| Crystal | Case | Method | Remark | Result |
|---|---|---|---|---|
| RuAl(110)/w-AlN(0001)/RuAl(110) heterostructure under short-circuit boundary conditions | 8 cation planes thick, CsCl-type RuAl strained to fit the film, abrupt single-domain model, polarized from bottom to top, with one N vacancy in the outermost layer at the top interface, one per 83 Å², neutral cell | PBEsol with a finer k-mesh on r²SCAN+rVV10 geometries | not checked against measurements; the electrode is strained by up to 6.2%; an electrode reconstructed | vacancy formation energy E<sub>f</sub> (N<sub>2</sub> reference at 0 K, no correction) 2.70 eV |
| zero-bias MIM junction of FE HfO<sub>2</sub>(111) (Pca2_1) with Ru(0001) on both sides | 6 cation planes thick, hcp Ru strained to fit the film, abrupt single-domain model, polarization counted from cubic fluorite, polarized from bottom to top, with one O vacancy just under cation plane 3 from the bottom (by its place in the cubic fluorite), on a site that is threefold in the bulk, one per 45 Å², neutral cell | RPBE on r²SCAN+rVV10 geometries | not checked against measurements | vacancy formation energy E<sub>f</sub> (O<sub>2</sub> reference at 0 K, no correction) 5.83 eV |
| MoSi<sub>2</sub>(110)/w-AlN(0001)/MoSi<sub>2</sub>(110) heterostructure under short-circuit boundary conditions | 8 cation planes thick, tetragonal MoSi2 strained to fit the film, abrupt single-domain model, polarized from bottom to top, with one N vacancy in the outermost layer at the top interface, one per 75 Å², neutral cell | r²SCAN+rVV10 | not checked against measurements; an electrode reconstructed | vacancy formation energy E<sub>f</sub> (N<sub>2</sub> reference at 0 K, no correction) 3.81 eV; number of electrons donated by the defect to the bottom electrode's own atoms (Bader analysis) -0.02; Bader electron transfer ΔN (defect → top-electrode atoms) 0.06 |
| shorted Hf<sub>0.5</sub>Zr<sub>0.5</sub>O<sub>2</sub>-based FeCAP (Pca21 phase, (111) orientation) with Rh(111) electrodes | 6 cation planes thick, ordered alloy, fcc Rh strained to fit the film, abrupt single-domain model, polarization counted from cubic fluorite, polarized from bottom to top, with one O vacancy just above cation plane 4 from the bottom (by its place in the cubic fluorite), on a site that is fourfold in the bulk, one per 45 Å², neutral cell | LDA on r²SCAN+rVV10 geometries | not checked against measurements | vacancy formation energy E<sub>f</sub> (O<sub>2</sub> reference at 0 K, no correction) 6.39 eV |